Simulation summary

zinc-blende SiGe (F-43m), Hg on Si's site, an ordered alloy, charge 0, spin 1, about C3v symmetry, nucleus: Hg with 4 Ge at 2.49 to 2.59 Å, part of the defect, 2.59 Å from the atom with the most spin; r²SCAN on HSE06 geometries (remark: the ground state is unsure; the isotropic part lacks core polarization); ¹⁹⁹Hg isotropic hyperfine parameter a -426 MHz; anisotropic ¹⁹⁹Hg hyperfine constant b (A∥ = a + 2b) -60.8 MHz